First-principles data

r²SCAN run on tetragonal Mn6Ga2C (001) surface [P4/mmm], Mn2C-terminated, with MnGa beneath finished: work function = 4.37 eV
r2SCAN with HSE06 band edges run on Zn5SeS4 [I-4m2], Se on Zn's site, site 4e at 0 0 0.2 finished: ZPL (h⁺ capture at q = -1) = 2.10 eV, lattice relaxation energy for hole capture by the -1 charge state = 1.08 eV, vertical emission energy for radiative hole capture by the -1 state = 1.02 eV, PL band width W(300 K) for hole capture by the -1 state = 0.56 eV
HSE06 run on MgHg3Se4 [P-43m], Al on Mg's site finished: trap level Et − Ev (+/0) = 0.77 eV, trap depth Ec − Et (+/0) = 0.00 eV
r2SCAN+rVV10 run on monoclinic Pb4O2SBr2 [C2/m] finished: computed min. direct gap = 2.09 eV, computed Eg (with SOC) = 1.76 eV